Calculated properties

Task: estimate the CCSD(T)//ωB97X-D3(BJ) result for dissociative electron ionization of gaseous Ca(allyl) to the allyl cation, a neutral calcium atom and 2 electrons (remark: not checked against measurements).
Answer: 0 K thermochemical limit for the reaction 9.62 eV

Q: What does PBEsol on r2SCAN+rVV10 geometries give for a free-standing (100) film of 6 cation layers cut from β (C2/m) Ga2O3 (indexed on a 12.2 × 3.0 × 5.8 Å cell, 2×1 cell, with 2 HCl taken up on each face per 35 Å² cell) (remark: not checked against measurements; sensitive to the arrangement of H)?
A: The absolute value of the vacuum-level discontinuity across the film is 0.00 eV.